DFT results

r²SCAN run on Ba3Cr2Si4O14 (space group C2) finished: maximum spin magnetic moment on a single atom = 2.890 μ_B